First-principles data

SiC7 [P-43m], (001) plane strained biaxially by +2% | PBEsol | energy relative to the unstrained cell: 12.83 meV/atom | mean in-plane stress, positive in tension: 15.25 GPa
TaMo2GeSi5 [Cm] | r²SCAN | volume: 14.0 Å³ per atom
PbSrZr2O6 [Cmmm], on the lattice of BaSrZr2O6 | WC | theoretical band gap: 3.01 eV
ordered VSe1.5Te0.5, 2D sheet, in-plane εxx = εyy = +1.2% | r²SCAN | largest spin moment on one atom: 1.234 μB